DFT results

Crystal	Symmetry	Method	Result
Ca2CuZn7	P-4m2, #115	DFT-r2SCAN	mean Bader basin volume (Ca) 14.3 Å³; mean Bader basin volume (Cu) 18.1 Å³; mean Bader basin volume (Zn) 19.3 Å³
CaPb3S4	Cmmm, #65	r2SCAN+rVV10	mean Bader basin volume (Ca) 13.8 Å³; mean Bader basin volume (Pb) 24.1 Å³; mean Bader basin volume (S) 29.4 Å³
Sc4Ru2RhGa	R-3m	DFT-r2SCAN	mean Bader basin volume (Sc) 10.4 Å³; mean Bader basin volume (Ru) 24.6 Å³; mean Bader basin volume (Rh) 23.1 Å³; mean Bader basin volume (Ga) 21.0 Å³
BaSrCuO3	C2/m, #12	r2SCAN+U	mean Bader basin volume (Ba) 23.2 Å³; mean Bader basin volume (Sr) 16.4 Å³; mean Bader basin volume (Cu) 12.4 Å³; mean Bader basin volume (O) 14.1 Å³
NaLiPbCl4	Imma, #74	r2SCAN+rVV10	mean Bader basin volume (Na) 9.1 Å³; mean Bader basin volume (Li) 3.9 Å³; mean Bader basin volume (Pb) 23.6 Å³; mean Bader basin volume (Cl) 35.3 Å³
BaIr2B2	Fddd, #70	DFT-r2SCAN	mean Bader basin volume (Ba) 22.1 Å³; mean Bader basin volume (Ir) 20.1 Å³; mean Bader basin volume (B) 9.1 Å³
K2TaPN4	I-4, #82	DFT-r2SCAN	mean Bader basin volume (K) 19.5 Å³; mean Bader basin volume (Ta) 12.1 Å³; mean Bader basin volume (P) 3.5 Å³; mean Bader basin volume (N) 18.1 Å³
ScZn2Ga3	Cmmm, #65	DFT-r2SCAN	mean Bader basin volume (Sc) 11.3 Å³; mean Bader basin volume (Zn) 15.5 Å³; mean Bader basin volume (Ga) 18.4 Å³
LiVFeSi	F-43m, #216	DFT-r2SCAN	mean Bader basin volume (Li) 2.6 Å³; mean Bader basin volume (V) 10.5 Å³; mean Bader basin volume (Fe) 14.3 Å³; mean Bader basin volume (Si) 16.1 Å³
InGaS3	P6_1, #169	DFT-r2SCAN	mean Bader basin volume (In) 17.4 Å³; mean Bader basin volume (Ga) 12.5 Å³; mean Bader basin volume (S) 29.9 Å³
La7Ni2S2	Imm2, #44	DFT-r2SCAN	mean Bader basin volume (La) 27.5 Å³; mean Bader basin volume (Ni) 26.4 Å³; mean Bader basin volume (S) 28.1 Å³
GaPoCl	Pnnm, #58	r2SCAN+rVV10	mean Bader basin volume (Ga) 17.9 Å³; mean Bader basin volume (Po) 39.8 Å³; mean Bader basin volume (Cl) 31.6 Å³
Y2TaIr4Ga3	P-4m2, #115	DFT-r2SCAN	mean Bader basin volume (Y) 15.3 Å³; mean Bader basin volume (Ta) 15.4 Å³; mean Bader basin volume (Ir) 24.4 Å³; mean Bader basin volume (Ga) 13.6 Å³
CaPd5Sb2	Immm, #71	DFT-r2SCAN	mean Bader basin volume (Ca) 14.7 Å³; mean Bader basin volume (Pd) 19.7 Å³; mean Bader basin volume (Sb) 21.4 Å³
Y3PdAl3Sn2	P-62m	DFT-r2SCAN	mean Bader basin volume (Y) 16.6 Å³; mean Bader basin volume (Pd) 29.9 Å³; mean Bader basin volume (Al) 15.8 Å³; mean Bader basin volume (Sn) 35.3 Å³
La2ThTaO6Cl3	Pm, #6	DFT-r2SCAN	mean Bader basin volume (La) 17.8 Å³; mean Bader basin volume (Th) 17.7 Å³; mean Bader basin volume (Ta) 9.3 Å³; mean Bader basin volume (O) 12.1 Å³; mean Bader basin volume (Cl) 24.7 Å³
SrAg3Al	Cmcm, #63	DFT-r2SCAN	mean Bader basin volume (Sr) 19.5 Å³; mean Bader basin volume (Ag) 25.1 Å³; mean Bader basin volume (Al) 13.7 Å³
Bi2MnRuO8	Cmmm, #65	r2SCAN+U	mean Bader basin volume (Bi) 13.9 Å³; mean Bader basin volume (Mn) 8.8 Å³; mean Bader basin volume (Ru) 10.8 Å³; mean Bader basin volume (O) 12.8 Å³
C3H5N5	P2_1/c, #14	r2SCAN+rVV10	mean Bader basin volume (C) 7.2 Å³; mean Bader basin volume (H) 5.2 Å³; mean Bader basin volume (N) 12.8 Å³
Ba8PdPtAu2	P2/m, #10	DFT-r2SCAN	mean Bader basin volume (Ba) 43.6 Å³; mean Bader basin volume (Pd) 50.0 Å³; mean Bader basin volume (Pt) 50.2 Å³; mean Bader basin volume (Au) 56.0 Å³
Tb3CrSe6	Pnnm, #58	DFT-r2SCAN	mean Bader basin volume (Tb) 16.6 Å³; mean Bader basin volume (Cr) 11.0 Å³; mean Bader basin volume (Se) 28.3 Å³
Rb3AgTe2	R-3c, #167	r2SCAN+rVV10	mean Bader basin volume (Rb) 33.1 Å³; mean Bader basin volume (Ag) 38.8 Å³; mean Bader basin volume (Te) 61.8 Å³
C14H8N2O6U	P-1, #2	r2SCAN+rVV10	mean Bader basin volume (N) 14.0 Å³; mean Bader basin volume (H) 6.3 Å³; mean Bader basin volume (U) 15.3 Å³; mean Bader basin volume (C) 9.7 Å³; mean Bader basin volume (O) 16.1 Å³
Fr2RbAsI6	Fm-3m	r2SCAN+rVV10	mean Bader basin volume (Fr) 51.4 Å³; mean Bader basin volume (Rb) 26.2 Å³; mean Bader basin volume (As) 17.7 Å³; mean Bader basin volume (I) 54.7 Å³
LaTi2Fe9	R-3m, #166	DFT-r2SCAN	mean Bader basin volume (La) 19.3 Å³; mean Bader basin volume (Ti) 11.6 Å³; mean Bader basin volume (Fe) 14.4 Å³
Tc2As3	P-1, #2	DFT-r2SCAN	mean Bader basin volume (Tc) 14.8 Å³; mean Bader basin volume (As) 17.7 Å³
ordered Ta1.8Nb0.2O5	I-4, #82	DFT-r2SCAN	mean Bader basin volume (Ta) 9.4 Å³; mean Bader basin volume (Nb) 10.8 Å³; mean Bader basin volume (O) 15.0 Å³
Cu5MnF12	C2/m, #12	r2SCAN+U	mean Bader basin volume (Cu) 9.1 Å³; mean Bader basin volume (Mn) 9.7 Å³; mean Bader basin volume (F) 12.8 Å³
ordered ZnGa1.5Al0.5	Cmmm, #65	DFT-r2SCAN	mean Bader basin volume (Zn) 17.1 Å³; mean Bader basin volume (Ga) 17.7 Å³; mean Bader basin volume (Al) 14.0 Å³
ordered AgI0.25Br0.75	Pmn2_1, #31	r2SCAN+rVV10	mean Bader basin volume (Ag) 24.8 Å³; mean Bader basin volume (I) 42.7 Å³; mean Bader basin volume (Br) 34.2 Å³
Pu3Ga4Al7	C2/m, #12	DFT-r2SCAN	mean Bader basin volume (Pu) 22.3 Å³; mean Bader basin volume (Ga) 24.7 Å³; mean Bader basin volume (Al) 14.2 Å³
RbNa2MnBr6	P1, #1	r2SCAN+U+rVV10	mean Bader basin volume (Rb) 29.3 Å³; mean Bader basin volume (Na) 9.9 Å³; mean Bader basin volume (Mn) 12.4 Å³; mean Bader basin volume (Br) 40.7 Å³